{"compound": "Zr5C3N2", "space_group": "C2/m", "system": "Nb substituting for Zr (site 3 of 3), 1 in 15", "method": "r2SCAN+SOC", "density of states within about 0.4 eV of the Fermi level [states/eV per atom]": 0.242}
{"compound": "tetragonal Sr₂NiPt₃Ge₄", "space_group": "No. 115", "method": "PBEsol", "density of states within about 0.4 eV of the Fermi level [states/eV per atom]": 0.541}